Computed values

According to harmonic transition-state theory on optB88-vdW//rev-vdW-DF2, the reaction Ru(acac)* + O* → Ru* + CH3C(O)2CHC(CH3)O* on Ru(10-15) (acac: acetylacetonate) (remark: the same calculation in rev-vdW-DF2 missed its lab check on barriers; a much lower path may exist) has a log10 of the forward rate constant in s⁻¹ (200 °C, per site at unit coverages) of -12.1, a log10 of the forward rate constant in s⁻¹ (300 °C, per site at unit coverages) of -7.7, a log10 of the forward rate constant in s⁻¹ (400 °C, per site at unit coverages) of -4.6 and a log10 of the backward rate constant in s⁻¹ (300 °C, per site at unit coverages) of 1.7.
According to harmonic transition-state theory on RPBE//rev-vdW-DF2, MoO2F2* dissociation to MoOF2* + O* at the (321) surface of molybdenum (remark: it probably has a faster way to split) has a log10 of the forward rate constant in s⁻¹ (200 °C) of 11.0, a log10 of the forward rate constant in s⁻¹ (300 °C) of 11.4, a log10 of the forward rate constant in s⁻¹ (400 °C) of 11.7, a log10 of the backward rate constant in s⁻¹ (300 °C, per site at unit coverages) of 7.6 and a log10 of the reaction probability per collision from the gas (300 °C) of 0.0.